Computed values

r2SCAN predicts that Ba3ZnP2S (space group P4/mmm) has an electron band mass of 0.44 m_0.